DFT results

ordered Sr0.5Ca0.5Sc2O4 [F-43m, #216] by AM05 (remark: doubtful: it includes the strain energy of another functional's geometry) => mixing enthalpy with respect to Fd-3m CaSc2O4 and Fd-3m SrSc2O4 3.214 meV/atom